Computed values

r²SCAN+rVV10 predicts that NaSnSbTe3 (P3m1) has a lowest zone-centre optical mode frequency of 47 cm⁻¹ and a top of the phonon spectrum at Γ with the LO–TO correction applied of 178 cm⁻¹.
r²SCAN+rVV10 gives chalcopyrite magnesium silicon arsenide (I-42d) a lowest zone-centre optical mode frequency of 83 cm⁻¹ and a top of the phonon spectrum at Γ with the LO–TO correction applied of 418 cm⁻¹.
r²SCAN+rVV10 predicts that Zn3BeTe4 (I-42m) has a lowest zone-centre optical mode frequency of 62 cm⁻¹ and a top of the phonon spectrum at Γ with the LO–TO correction applied of 448 cm⁻¹.
r²SCAN+rVV10 gives calcium chlorite (Ca(ClO2)2) (C2/m) a lowest zone-centre optical mode frequency of -97 cm⁻¹ and a top of the phonon spectrum at Γ with the LO–TO correction applied of 922 cm⁻¹.
r²SCAN+rVV10 predicts that lithium aluminum hexafluoride (Li3AlF6) (Fm-3m) has a lowest zone-centre optical mode frequency of -213 cm⁻¹ and a top of the phonon spectrum at Γ with the LO–TO correction applied of 765 cm⁻¹.
r²SCAN+rVV10 predicts that InSn2I5 (I4/mcm) has a lowest zone-centre optical mode frequency of -30 cm⁻¹ and a top of the phonon spectrum at Γ with the LO–TO correction applied of 147 cm⁻¹.
r²SCAN+rVV10 predicts that As2Te2IBr (P3m1) has a lowest zone-centre optical mode frequency of 21 cm⁻¹, a top of the phonon spectrum at Γ with the LO–TO correction applied of 233 cm⁻¹ and an average frequency of the IR-active modes of 72 cm⁻¹.
r²SCAN+rVV10 predicts that RbGeICl2 (Cm) has a lowest zone-centre optical mode frequency of 44 cm⁻¹, a top of the phonon spectrum at Γ with the LO–TO correction applied of 294 cm⁻¹ and an average frequency of the IR-active modes of 65 cm⁻¹.
r²SCAN+rVV10 predicts that SbTeBr (Pnma) has a lowest zone-centre optical mode frequency of 21 cm⁻¹ and a top of the phonon spectrum at Γ with the LO–TO correction applied of 180 cm⁻¹.
r²SCAN+rVV10 predicts that BeP2O6 (Aea2) has a lowest zone-centre optical mode frequency of 82 cm⁻¹ and a top of the phonon spectrum at Γ with the LO–TO correction applied of 1342 cm⁻¹.
r²SCAN+rVV10 predicts that bismuth tellurium chloride (BiTeCl) (P6_3mc) has a lowest zone-centre optical mode frequency of 19 cm⁻¹ and a top of the phonon spectrum at Γ with the LO–TO correction applied of 196 cm⁻¹.
r2SCAN predicts that Ti2CN (R-3m) has a lowest zone-centre optical mode frequency of 220 cm⁻¹ and a maximum zone-center phonon frequency without the nonanalytic correction of 715 cm⁻¹.
r²SCAN+rVV10 gives CsSbB6O12 (R3) a lowest zone-centre optical mode frequency of 76 cm⁻¹ and a top of the phonon spectrum at Γ with the LO–TO correction applied of 1519 cm⁻¹.
r²SCAN+rVV10 predicts that lead oxymolybdate (Pb2MoO5) (C2/m) has a lowest zone-centre optical mode frequency of 40 cm⁻¹, a top of the phonon spectrum at Γ with the LO–TO correction applied of 916 cm⁻¹ and a lowest principal value of static ε_r of 11.73.
r²SCAN+rVV10 predicts that Hg2P2Se6 (P-1) has a lowest zone-centre optical mode frequency of 18 cm⁻¹ and a top of the phonon spectrum at Γ with the LO–TO correction applied of 469 cm⁻¹.
r²SCAN+rVV10 gives ScIn2P3S12 (I-4) a lowest zone-centre optical mode frequency of 47 cm⁻¹, a top of the phonon spectrum at Γ with the LO–TO correction applied of 577 cm⁻¹ and an average frequency of the IR-active modes of 105 cm⁻¹.
r²SCAN+rVV10 gives KF3 (I4/mcm) a lowest zone-centre optical mode frequency of 64 cm⁻¹ and a top of the phonon spectrum at Γ with the LO–TO correction applied of 613 cm⁻¹.
PBEsol gives NbFeP (Pnma) a lowest zone-centre optical mode frequency of 148 cm⁻¹, a maximum zone-center phonon frequency without the nonanalytic correction of 442 cm⁻¹ and a root mean square phonon frequency ω_rms of 294 cm⁻¹.
r²SCAN+rVV10 predicts that lanthanum trichloride (LaCl3) (Pm-3m) has a lowest zone-centre optical mode frequency of -75 cm⁻¹ and a top of the phonon spectrum at Γ with the LO–TO correction applied of 266 cm⁻¹.
r²SCAN+D4 gives HoO(IO3) (Pca21) a lowest zone-centre optical mode frequency of 52 cm⁻¹, a top of the phonon spectrum at Γ with the LO–TO correction applied of 804 cm⁻¹ and a lowest principal value of static ε_r of 9.52.
r²SCAN+rVV10 predicts that Ba2La2N3Br (R-3m) has a lowest zone-centre optical mode frequency of -146 cm⁻¹ and a top of the phonon spectrum at Γ with the LO–TO correction applied of 462 cm⁻¹.
PBEsol predicts that Ca5Y7Cu6Si6 (P-3m1) has a lowest zone-centre optical mode frequency of 24 cm⁻¹, a maximum zone-center phonon frequency without the nonanalytic correction of 352 cm⁻¹ and a frequency of Ca vibrating in phase with its periodic images of 82 cm⁻¹.
r²SCAN+rVV10 predicts that Ba(OH)Cl (P63mc) has a lowest zone-centre optical mode frequency of 31 cm⁻¹, a top of the phonon spectrum at Γ with the LO–TO correction applied of 3757 cm⁻¹ and an average frequency of the IR-active modes of 148 cm⁻¹.
r²SCAN+rVV10 gives Pb2SeI2 (R-3m) a lowest zone-centre optical mode frequency of 39 cm⁻¹, a top of the phonon spectrum at Γ with the LO–TO correction applied of 150 cm⁻¹ and an average frequency of the IR-active modes of 54 cm⁻¹.